Compound; Symmetry; Functional; Formation energy from the elements [eV per atom]
monoclinic ZnCd5Se3Te3; Pm; PBEsol; -0.4
triclinic Fe9Al8In4; P1; PBEsol; -0.2